r2SCAN's bands with HSE06's correction to the gap (without spin-orbit coupling) predicts that B2 CsH (temperature: 300, carriers: holes, doping: 19) has a calculated E<sub>CBM</sub> − E<sub>VBM</sub> of the bands used of 3.62 eV. r2SCAN's bands with HSE06's correction to the gap (without spin-orbit coupling) gives Ca<sub>3</sub>H<sub>4</sub>N<sub>2</sub> (R-3m, No. 166) (temperature: 300, carriers: electrons, doping: 19) a calculated E<sub>CBM</sub> − E<sub>VBM</sub> of the bands used of 3.18 eV.